{"formula": "zinc-blende GaAs", "sg": "F-43m", "case": "interstitial H, charge -1, no free-carrier scattering, 1e20 defects/cm³", "xc": "r²SCAN + T-matrix and Boltzmann transport", "remark": "this method missed its lab check on dopants that give free carriers; the defect's scattering is probably a little low", "lattice thermal conductivity reduction at 300 K [%]": 44, "increase in thermal resistivity at 300 K [m K/kW]": 19}
{"formula": "3C-SiC", "sg": "F-43m", "case": "Fe(i) defect, neutral charge state, spin moment 2 μ_B, defect density 1×10²⁰ cm⁻³", "xc": "r²SCAN + T-matrix and Boltzmann transport", "remark": "this method missed its lab check; leaves out scattering by the defect's spin or reorientation; may not be converged in the phonon mesh", "lattice thermal conductivity reduction at 300 K [%]": 61, "increase in thermal resistivity at 300 K [m K/kW]": 3.1}
{"formula": "wurtzite AlN", "sg": "P63mc", "case": "V on Al's site, neutral, 2 unpaired electrons, 1e20 defects/cm³, averaged over directions", "xc": "PBEsol (partly with r²SCAN force constants) + T-matrix and Boltzmann transport", "remark": "the same calculation in r2SCAN missed its lab check; leaves out scattering by the defect's spin or reorientation", "lattice thermal conductivity reduction at 300 K [%]": 46, "increase in thermal resistivity at 300 K [m K/kW]": 2.7}
{"formula": "ZnO", "case": "Hf(Zn) defect, charge state +2, free-carrier scattering neglected, defect concentration 1 × 10²⁰ cm⁻³, directionally averaged", "xc": "HSE06 (partly with r²SCAN force constants) + T-matrix and Boltzmann transport", "remark": "the same calculation in r2SCAN missed its lab check on dopants that give free carriers; the defect's scattering is probably a little low; the change in the bonds probably reaches beyond the atoms calculated", "lattice thermal conductivity reduction at 300 K [%]": 49, "increase in thermal resistivity at 300 K [m K/kW]": 17}
{"formula": "diamond (C)", "case": "Sc(C) defect, defect charge -1, concentration 1e20 cm⁻³, carrier-phonon scattering not included", "xc": "HSE06 (partly with r²SCAN force constants) + T-matrix and Boltzmann transport", "remark": "the same calculation in r2SCAN missed its lab check on dopants that give free carriers; may not be converged in the phonon mesh; from a small supercell, whose images affect the defect strongly", "lattice thermal conductivity reduction at 300 K [%]": 81, "increase in thermal resistivity at 300 K [m K/kW]": 1.6}
{"formula": "wurtzite GaN", "sg": "P63mc", "case": "Ru on Ga's site, charge +1, no free-carrier scattering, 1e20 defects/cm³, averaged over directions", "xc": "r²SCAN + T-matrix and Boltzmann transport", "remark": "this method missed its lab check on dopants that give free carriers; the defect's scattering is probably a little low", "lattice thermal conductivity reduction at 300 K [%]": 41, "increase in thermal resistivity at 300 K [m K/kW]": 2.9}
{"formula": "cubic BN", "case": "Sb(B) defect, defect charge +2, concentration 1e20 cm⁻³, carrier-phonon scattering not included", "xc": "HSE06 (partly with r²SCAN force constants) + T-matrix and Boltzmann transport", "remark": "the same calculation in r2SCAN missed its lab check on dopants that give free carriers; the defect's scattering is probably a little low; from a small supercell, whose images affect the defect strongly", "lattice thermal conductivity reduction at 300 K [%]": 65, "increase in thermal resistivity at 300 K [m K/kW]": 2.0}
{"formula": "GaInZnO4", "sg": "R3m", "case": "Mg(Ga) defect, ordered structure, charge state -1, phonon-carrier scattering neglected, defect concentration 1×10²⁰ cm⁻³, directionally averaged", "xc": "PBEsol (partly with r²SCAN force constants) + T-matrix and Boltzmann transport", "remark": "the same calculation in r2SCAN missed its lab check on dopants that give free carriers; the defect's scattering is probably a little low; the real, disordered material conducts heat much less well; probably a little high, from the phonon mesh", "lattice thermal conductivity reduction at 300 K [%]": 4.0, "increase in thermal resistivity at 300 K [m K/kW]": 1.8}
{"formula": "α-Al2O3", "sg": "R-3c", "case": "Au on Al's site, charge +2, no free-carrier scattering, 1e20 defects/cm³, averaged over directions", "xc": "PBEsol (partly with r²SCAN force constants) + T-matrix and Boltzmann transport", "remark": "the same calculation in r2SCAN missed its lab check on dopants that give free carriers; the defect's scattering is probably a little low; may not be converged in the phonon mesh", "lattice thermal conductivity reduction at 300 K [%]": 36, "increase in thermal resistivity at 300 K [m K/kW]": 15}
{"formula": "InN", "case": "Sn(In) defect, charge state +1, free-carrier scattering neglected, defect concentration 1 × 10²⁰ cm⁻³, directionally averaged", "xc": "r²SCAN + T-matrix and Boltzmann transport", "remark": "this method missed its lab check on dopants that give free carriers; the defect's scattering is probably a little low", "lattice thermal conductivity reduction at 300 K [%]": 17, "increase in thermal resistivity at 300 K [m K/kW]": 1.8}
{"formula": "MgO", "case": "P(Mg) defect, defect charge +1, concentration 1e20 cm⁻³, carrier-phonon scattering not included", "xc": "HSE06 (partly with r²SCAN force constants) + T-matrix and Boltzmann transport", "remark": "the same calculation in r2SCAN missed its lab check on dopants that give free carriers; the defect's scattering is probably a little low", "lattice thermal conductivity reduction at 300 K [%]": 27, "increase in thermal resistivity at 300 K [m K/kW]": 6.6}
{"formula": "Si", "case": "Te(Si) defect, q = +1, 1 unpaired spin, defect density 1e20 cm⁻³, without phonon-carrier scattering", "xc": "HSE06 (partly with r²SCAN force constants) + T-matrix and Boltzmann transport", "remark": "the same calculation in r2SCAN missed its lab check on dopants that give free carriers; leaves out scattering by the defect's spin or reorientation; from a small supercell, whose images affect the defect strongly", "lattice thermal conductivity reduction at 300 K [%]": 63, "increase in thermal resistivity at 300 K [m K/kW]": 9.8}
{"formula": "β-Si3N4", "case": "Mg(i) defect, charge state +2, free-carrier scattering neglected, defect concentration 1 × 10²⁰ cm⁻³, directionally averaged", "xc": "PBEsol (partly with r²SCAN force constants) + T-matrix and Boltzmann transport", "remark": "the same calculation in r2SCAN missed its lab check on dopants that give free carriers; the defect's scattering is probably a little low; this method makes the pure crystal's conductivity far too high; a defect's relative effect may be much too large; rough, as an atom is too loosely held to be harmonic", "lattice thermal conductivity reduction at 300 K [%]": 28}
{"formula": "cubic BAs", "case": "N(i) defect, defect charge +1, concentration 1e20 cm⁻³, carrier-phonon scattering not included", "xc": "PBEsol (partly with r²SCAN force constants) + T-matrix and Boltzmann transport", "remark": "the same calculation in r2SCAN missed its lab check on dopants that give free carriers; from a small supercell, whose images affect the defect strongly; rough, as an atom is too loosely held to be harmonic; rough, as its distortion may be an artifact of one k-point", "lattice thermal conductivity reduction at 300 K [%]": 89, "increase in thermal resistivity at 300 K [m K/kW]": 6.6}
{"formula": "wurtzite BeO", "sg": "P63mc", "case": "S(O) defect, charge state 0, defect concentration 1×10²⁰ cm⁻³, orientational average", "xc": "r²SCAN + T-matrix and Boltzmann transport", "remark": "this method missed its lab check", "lattice thermal conductivity reduction at 300 K [%]": 40, "increase in thermal resistivity at 300 K [m K/kW]": 1.9}
{"formula": "zinc-blende InP", "sg": "F-43m", "case": "As on P's site, neutral, 1e20 defects/cm³", "xc": "HSE06 (partly with r²SCAN force constants) + T-matrix and Boltzmann transport", "remark": "the same calculation in r2SCAN missed its lab check", "lattice thermal conductivity reduction at 300 K [%]": 33, "increase in thermal resistivity at 300 K [m K/kW]": 6.8}
{"formula": "zinc-blende AlP", "sg": "F-43m", "case": "Sb on P's site, neutral, 1e20 defects/cm³", "xc": "HSE06 (partly with r²SCAN force constants) + T-matrix and Boltzmann transport", "remark": "the same calculation in r2SCAN missed its lab check", "lattice thermal conductivity reduction at 300 K [%]": 57, "increase in thermal resistivity at 300 K [m K/kW]": 13}
{"formula": "zinc-blende Ge0.5Si0.5", "case": "Pb(Si) defect, ordered cell, neutral defect density 1e20 cm⁻³", "xc": "r²SCAN + T-matrix and Boltzmann transport", "remark": "this method missed its lab check; the real, disordered material conducts heat much less well", "lattice thermal conductivity reduction at 300 K [%]": 69, "increase in thermal resistivity at 300 K [m K/kW]": 18}
{"formula": "zinc-blende BP", "case": "O(P) defect, charge state q = 0, spin S = 1/2, defect density 1×10²⁰ cm⁻³", "xc": "HSE06 (partly with r²SCAN force constants) + T-matrix and Boltzmann transport", "remark": "the same calculation in r2SCAN missed its lab check; leaves out scattering by the defect's spin or reorientation; from a small supercell, whose images affect the defect strongly", "lattice thermal conductivity reduction at 300 K [%]": 51, "increase in thermal resistivity at 300 K [m K/kW]": 2.0}
{"formula": "monoclinic Ga2O3", "case": "Sn(Ga) defect, octahedrally coordinated Ga site, q = +1, defect density 1e20 cm⁻³, without phonon-carrier scattering, orientation-averaged", "xc": "HSE06 (partly with r²SCAN force constants) + T-matrix and Boltzmann transport", "remark": "the same calculation in r2SCAN missed its lab check on dopants that give free carriers; the defect's scattering is probably a little low; probably a little high, from the phonon mesh", "lattice thermal conductivity reduction at 300 K [%]": 5.0, "increase in thermal resistivity at 300 K [m K/kW]": 3.2}
{"formula": "bixbyite In2O3", "sg": "Ia-3", "case": "interstitial H, charge +1, no free-carrier scattering, 1e20 defects/cm³", "xc": "HSE06 (partly with r²SCAN force constants) + T-matrix and Boltzmann transport", "remark": "the same calculation in r2SCAN missed its lab check on dopants that give free carriers; the defect's scattering is probably a little low", "lattice thermal conductivity reduction at 300 K [%]": 4.2, "increase in thermal resistivity at 300 K [m K/kW]": 3.5}
{"formula": "GaSb", "case": "Te(Sb) defect, defect charge +1, concentration 1e20 cm⁻³, carrier-phonon scattering not included", "xc": "PBEsol (partly with r²SCAN force constants) + T-matrix and Boltzmann transport", "remark": "the same calculation in r2SCAN missed its lab check on dopants that give free carriers; the defect's scattering is probably a little low; the host's gap nearly or wholly closes in this functional", "lattice thermal conductivity reduction at 300 K [%]": 12, "increase in thermal resistivity at 300 K [m K/kW]": 4.4}
{"formula": "InAs", "case": "Se(As) defect, defect charge +1, concentration 1e20 cm⁻³, carrier-phonon scattering not included", "xc": "HSE06 (partly with r²SCAN force constants) + T-matrix and Boltzmann transport", "remark": "the same calculation in r2SCAN missed its lab check on dopants that give free carriers; the defect's scattering is probably a little low", "lattice thermal conductivity reduction at 300 K [%]": 14, "increase in thermal resistivity at 300 K [m K/kW]": 5.8}
{"formula": "Ge", "case": "Li(Ge) defect, charge state -1, 2 unpaired electrons, free-carrier scattering neglected, defect concentration 1 × 10²⁰ cm⁻³", "xc": "r²SCAN + T-matrix and Boltzmann transport", "remark": "this method missed its lab check on dopants that give free carriers; leaves out scattering by the defect's spin or reorientation; rough, as its electronic state depends on the k-points; rough, as an atom is too loosely held to be harmonic", "lattice thermal conductivity reduction at 300 K [%]": 60, "increase in thermal resistivity at 300 K [m K/kW]": 25}